First-principles data

Task: estimate the LDA result for Ga2MnSiO6 (P-6m2).
Answer: net magnetic moment μ 0.42 μB per atom